DFT results

At the r2SCAN level, Y$_{2}$Pt (space group Pnma, #62) shows an average net Bader charge per Y atom of 1.50 e and an average net Bader charge per Pt atom of -2.99 e.
At the r2SCAN level, Nd$_{2}$Zn$_{15}$Ge$_{2}$ (space group R-3m, #166) shows an average net Bader charge per Nd atom of 1.42 e, an average net Bader charge per Zn atom of -0.14 e and an average net Bader charge per Ge atom of -0.37 e.
At the r2SCAN+U level, CsCeF$_{4}$ (space group Pnma, #62) shows an average net Bader charge per Cs atom of 0.91 e, an average net Bader charge per Ce atom of 2.36 e and an average net Bader charge per F atom of -0.82 e.
At the r2SCAN+U level, NaLi2NpBr6 (space group R3) shows an average net Bader charge per Na atom of 0.88 e, an average net Bader charge per Li atom of 0.92 e, an average net Bader charge per Np atom of 2.01 e and an average net Bader charge per Br atom of -0.79 e.
According to r2SCAN+rVV10, Y$_{6}$BiSb$_{5}$ (space group C2/m, #12) has an average net Bader charge per Y atom of 1.73 e, an average net Bader charge per Bi atom of -1.65 e and an average net Bader charge per Sb atom of -1.75 e.
According to r2SCAN, BaPdCuAl$_{5}$ (space group Imm2, #44) has an average net Bader charge per Ba atom of 1.16 e, an average net Bader charge per Pd atom of -3.42 e, an average net Bader charge per Cu atom of -2.50 e and an average net Bader charge per Al atom of 0.95 e.
At the r2SCAN level, ordered YCuSn$_{0.5}$Si$_{0.5}$ (space group P-6m2, #187) shows an average net Bader charge per Y atom of 1.71 e, an average net Bader charge per Cu atom of -0.58 e, an average net Bader charge per Sn atom of -1.02 e and an average net Bader charge per Si atom of -1.25 e.
According to r2SCAN, TiPdPt$_{14}$ (space group P4/mmm, #123) has an average net Bader charge per Ti atom of 1.71 e, an average net Bader charge per Pd atom of 0.18 e and an average net Bader charge per Pt atom of -0.14 e.